Computed values

According to DFT-r2SCAN, orthorhombic BaLaAuO3 in Cmcm has a mean Bader charge (Ba) of 1.54 e, a mean Bader charge (La) of 2.10 e, a mean Bader charge (Au) of 0.18 e and a mean Bader charge (O) of -1.27 e.
At the DFT-HSE06 level, triclinic C6H8AgBF4N4 in P-1 shows a calculated least direct gap of 4.87 eV and a calculated band gap with spin-orbit coupling of 4.76 eV.